DFT results

[DFT-PBE] Pt2GeSi in Pmn21, (100) surface, 7.3 Å film: surface formation energy = 1.2 J m⁻²
[DFT (r2SCAN)] Cr2Nb2CN in P2_1/m, (010) face, slab thickness = 9.1 Å (remark: doubtful: it includes the strain energy of another functional's geometry): surface formation energy = 3.3 J m⁻²
[DFT-PBEsol] sinoite (Si2N2O), (110) face, slab thickness = 9.4 Å: surface formation energy = 1.9 J m⁻²
[DFT-PBEsol] Al4CoLa in Pmma, (001) face, slab thickness = 6.9 Å: surface formation energy = 1.3 J m⁻²
[CHGNet 0.3.0 (machine-learned potential)] Co3Fe in P4/mmm, (110) face, slab thickness = 3.5 Å: surface formation energy = 1.6 J m⁻²
[PET-MAD-S 1.6 (machine-learned potential)] HgKAs in P6_3/mmc, (11-20) face, slab thickness = 6.8 Å: surface formation energy = 0.4 J m⁻²
[DFT-PBEsol] L11 CuPt, (11-20) face, slab thickness = 9.5 Å: surface formation energy = 2.2 J m⁻²
[PET-OMat-S (machine-learned potential)] Ni2PtFe in Pmmm, (110) face, slab thickness = 4.2 Å: surface formation energy = 1.8 J m⁻²
[DFT-PBE] MoHfSi in Pnma, (001) face, slab thickness = 8.2 Å: surface formation energy = 2.4 J m⁻²
[DFT (r2SCAN)] hcp Ni in P63/mmc, (0001) surface, 6.0 Å film (remark: doubtful: it includes the strain energy of another functional's geometry): surface formation energy = 2.0 J m⁻²; vs measured: Ni (fcc, Fm-3m): mean surface energy 1.8 J/m²
[DFT-PBEsol] alpha-Al2O3, (0001) face, slab thickness = 10.8 Å: surface formation energy = 1.8 J m⁻²; vs measured: Al2O3 (R-3c): mean surface energy 1 J/m² (from equilibrium with liquid nickel, sessile drop)
[PET-OMat-S (machine-learned potential)] AlSc2 in P6_3/mmc, (11-20) face, slab thickness = 9.8 Å: surface formation energy = 1.2 J m⁻²
[DFT-PBEsol] WGe2 in I4/mmm, (100) face, slab thickness = 6.6 Å: surface formation energy = 2.3 J m⁻²
[MEAM (force field)] Fe3Ni in Fm-3m, (110) surface, 6.0 Å film: surface formation energy = 2.2 J m⁻²
[DFT (LDA)] ZrCu2P2 in P-3m1, (0001) face, slab thickness = 18.3 Å (remark: doubtful: it includes the strain energy of another functional's geometry): surface formation energy = 0.9 J m⁻²
[DFT-PBE] ordered SrZr0.5Ti0.5O3 in I4/m, (100) face, slab thickness = 5.6 Å (remark: doubtful: it includes the strain energy of another functional's geometry): surface formation energy = 0.9 J m⁻²